Compound, Space group, System, Functional, Remark, Result
AcCuOTe, "P4/nmm, No. 129", -, PBEsol, without LO-TO splitting, highest zone-center phonon 396 cm⁻¹
Ba2Au, I4/mmm, -, rev-vdW-DF2, -, density of states within about 0.2 eV of the Fermi level 0.889 states/eV per atom; mean Fermi velocity 4.173 10⁵ m/s
PdTa₂S₄Se₂, "C2/m, No. 12", -, BEEF-vdW, -, formation energy -0.81 eV per atom
CaPN, "P2₁/m, No. 11", -, r2SCAN, without LO-TO splitting, highest zone-center phonon 973 cm⁻¹
calcium lithium antimonide CaLiSb, "I4/mmm, No. 139", -, OFR2, -, formation energy -0.86 eV per atom
Ba2ZnSi, R3m, on the lattice of Ba2AuSi, r2SCAN, -, "resistivity times mean free path, ρλ (in the basal plane) 45.16 10⁻¹⁶ Ω m²; resistivity times mean free path, ρλ (along c) 77.30 10⁻¹⁶ Ω m²"
Hf-Ti-Mo-Pt compound HfTiMoPt, "P4mm, No. 99", -, r2SCAN+rVV10, -, formation energy -0.65 eV per atom
Mn₂B₂Si, "Cmmm, No. 65", -1.6% (001) biaxial strain, r2SCAN, -, lattice constant a 2.848 Å; lattice constant b 10.47 Å; lattice constant c 2.739 Å; density 6.491 g/cm³; mean distance to the nearest neighbour 1.958 Å; shortest distance from Si to its first shell of neighbours 2.151 Å
Sc2VZnN, P4/mmm, -, PET-OMat-S (machine-learned potential), -, formation energy -0.84 eV per atom
magnesium tin zinc oxide Mg₂SnZn₂O₅, "R3m, No. 160", -, HSE06, -, volume 12.9 Å³ per atom
sodium indium aluminum sulfide Na₂InAlS₄, "I-4, No. 82", -, PBEsol+D3(BJ), doubtful: it relaxed to a cell whose proportions differ from the given one's by over 8%, volume 22.6 Å³ per atom
Hg₄ZnSeTe₄, "R3m, No. 160", -, PBEsol, without LO-TO splitting, highest zone-center phonon 178 cm⁻¹
NbAs, P4/nmm, on the lattice of HfAs, MS1, -, density of states within about 0.2 eV of the Fermi level 0.682 states/eV per atom; mean Fermi velocity 4.318 10⁵ m/s
Sr2Au2AsPO8, Amm2, -, PBEsol, -, electron effective mass 0.45 electron masses
Hf4InGa, C2/m, on the lattice of Ti4InGa, MACE-MPA-0 (machine-learned potential), -, lowest optical phonon at the zone centre (negative if imaginary) 55.41 cm⁻¹
VNi5, P4/mmm, -, PBEsol, -, volume 10.7 Å³ per atom
sodium magnesium aluminum sulfide NaMg₂AlS₄, "I-42m, No. 121", -, PET-OMat-S (machine-learned potential), -, shear modulus (Hill average) 16.60 GPa; Young's modulus (Hill average) 44.66 GPa; elastic constant C11 73.85 GPa; elastic constant C12 39.48 GPa; elastic constant C13 42.95 GPa; elastic constant C33 47.60 GPa
barium gold germanide BaAuGe, "P-6m2, No. 187", -, PET-OMat-S (machine-learned potential), -, formation energy -0.66 eV per atom
palladium platinum antimonide PdPt₂Sb₂, "R-3m, No. 166", -1% axial strain in the [1-100] direction, r2SCAN, -, mean transverse strain 0.422 %
La6Cu3Ni, Amm2, +0.5% uniaxial strain along [010], r2SCAN+SOC, doubtful, density of states within about 0.2 eV of the Fermi level 0.960 states/eV per atom
Sb₂ScAlO₆, "R3m, No. 160", -, PBEsol, -, lowest optical phonon at the zone centre (negative if imaginary) 41.25 cm⁻¹; mean electronic relative permittivity 5.110; long-wavelength refractive index (mean over directions) 2.260; birefringence (extraordinary less ordinary index) -0.112
eta-AuSn4, Ccce, +0.8% uniaxial strain along [100], PBEsol, -, "density of states within about 0.2 eV of the Fermi level 0.449 states/eV per atom; energy relative to the unstrained cell 0.212 meV/atom; uniaxial stress, positive in tension 0.377 GPa"
calcium cadmium copper arsenide Ca₃Cd₂Cu₂As₄, "P-3m1, No. 164", -, HISS, -, computed smallest direct gap 1.319 eV
Ni-Pd-In compound Ni₃PdIn₄, "Im-3m, No. 229", -, r2SCAN, -, formation energy -0.21 eV per atom
Ca₄TeSe₃, "R-3m, No. 166", -, LDA, -, electron effective mass 0.35 electron masses
YNiB2, Amm2, +2.25% uniaxial strain along [100], HSEsol, -, lowest optical phonon at the zone centre (negative if imaginary) 138.4 cm⁻¹
ScIn2AlN4, C2/m, -, r2SCAN, -, volume 11.3 Å³ per atom
Au-Cu-Zn-Al compound AuCuZnAl, "F-43m, No. 216", -, r2SCAN+rVV10, -, density of states within about 0.2 eV of the Fermi level 0.174 states/eV per atom; mean Fermi velocity 14.79 10⁵ m/s
bismuth ferrite, "Pm, No. 6", -, HSE06, not the ground state, computed band gap 2.85 eV
Ti₄InC₂As, "P-6m2, No. 187", -, r2SCAN-L, -, formation energy -0.86 eV per atom
BeCd₃S₂Te₂, "Cm, No. 8", -, PBEsol, doubtful, hole mass (harmonic mean over directions) 0.236 m_e
Ga3AlP2As2, Fmm2, +1.8% shear strain between [010] and [001], PBEsol, -, lowest optical phonon at the zone centre (negative if imaginary) 88.47 cm⁻¹